At the HSE06 hybrid DFT level, a neutral Au-on-Ag antisite in Au3Ag2In in Pmmn (24-atom cell, from the pure elements) (remark: doubtful: it includes the strain energy of another functional's geometry) shows a ΔE_f of -0.06 eV.